the reaction Ir(MeCp)(chd)* + O* → Ir(cyclo[CH2CHCHCHCHCH])(MeCp)* + OH* on Ir(100) (chd: 1,3-cyclohexadiene) was studied in r2SCAN+rVV10//rev-vdW-DF2 (remark: this method puts whole depositions too far uphill; an adsorbate's ring lies on the surface, and has nearly left its metal; a bond is so stretched that an adsorbate may be little more than its pieces), where its energy change of the surface reaction, each species adsorbed on its own equals -1.53 eV.